DFT results

- polar orthorhombic (Pca21) ZrO2 with Ca on 6.25% of the cation sites and compensating vacancies on 3.12% of the O sites, clamped to the polar phase's (001) plane at 0% biaxial strain, in its own lowest orientation, one quasi-random Zr30Ca2O62 cell: HSE06 on r2SCAN+rVV10 geometries (remark: not checked against measurements; the polar phase is strongly distorted; the best-oriented polar phase is strongly distorted) highest occupied electronic level measured from that of the polar Pca2_1 film, with energies lined up at the anions 0.00 eV, E_CBM − E_CBM(polar Pca21 film), aligned at the anions 0.00 eV